Formula & Symmetry & System & measured & Method & Remark & Computed minimum direct band gap [eV] \\
\hline
In2Sb4Te9 & - & sheet & - & DFT (PBEsol) & doubtful: the gap is so narrow that the bands may be crossed or inverted & 0.150 \\
tetragonal BiOBr & P4/nmm & - & smallest direct gap = 3.0 eV (293 K, optical absorption) & RPBE+D3 & - & 2.344 \\
ordered Sn0.5Si0.5O2 & Cmmm & (001) in-plane biaxial strain of +2% & - & DFT (PBEsol) & - & 1.767 \\
KYF4 & R-3m & - & - & PBE0@PBE & - & 10.24 \\